1. tetragonal MnRbTe₂ in I4̄m2: r2SCAN+rVV10 formation energy from the elements -0.73 eV/atom
2. tetragonal cesium trichlorochromate(II) (CsCrCl₃) in I4/mcm: r2SCAN formation energy from the elements -1.81 eV/atom
3. hexagonal V₂OCl₂ in P6̄m2: r2SCAN+rVV10 formation energy from the elements -1.82 eV/atom
4. FeOF in Imma: r2SCAN+U formation energy from the elements -1.87 eV/atom
5. orthorhombic ZnAgBS₃ in C222₁: r2SCANh formation energy from the elements -0.56 eV/atom
6. orthorhombic AuV₃C in Cmcm: r2SCAN formation energy from the elements -0.31 eV/atom
7. orthorhombic Pt₃Na₆H₁₀ in Fmmm: r2SCAN formation energy from the elements -0.42 eV/atom
8. tetragonal Ni₃Cr in I4/mmm: r2SCAN formation energy from the elements 0.02 eV/atom
9. trigonal Cu₂TiZr in P3m1: r2SCAN formation energy from the elements -0.10 eV/atom
10. U3MnSb5 in P63/mcm: r2SCAN formation energy from the elements -0.59 eV/atom
11. NaY2CuGe2 in Pmc21: PBEsol formation energy from the elements -0.53 eV/atom
12. trigonal Gd₃CNH₂ in P3̄m1: r2SCAN+rVV10 formation energy from the elements -0.87 eV/atom